Computed values

r2SCAN+rVV10 gives the reaction triazole → C2H2N3* + H* (by C-H scission; triazole = 1,2,4-triazole) on clean Mo(110) (1.12 nm² cell) a d_TS(C–H) of the bond cleaved in the reaction of 1.32 angstrom and a lower bound on the imaginary frequency along the reaction coordinate at the transition state of 165 cm⁻¹.

r2SCAN+rVV10 predicts that the reaction Ru(tmm)(CO)3 → C7H5O3Ru* + H* (by C-H scission; Ru(tmm)(CO)3 = tricarbonyl(trimethylenemethane)ruthenium) on clean Ru(0001) (1.01 nm² cell) has a d_TS(C–H) of the bond cleaved in the reaction of 1.57 angstrom and a lower bound on the imaginary frequency along the reaction coordinate at the transition state of 818 cm⁻¹.

r2SCAN+rVV10 gives the reaction IMe → C5H7N2* + H* (by C-H scission; IMe = 1,3-dimethylimidazol-2-ylidene) on bare W(110) (1.13 nm² cell) a d_TS(C–H) of the bond cleaved in the reaction of 1.48 angstrom, a lower bound on the imaginary frequency along the reaction coordinate at the transition state of 1194 cm⁻¹ and a zero-point correction to the TS energy referenced to the separated reactants of -0.21 eV.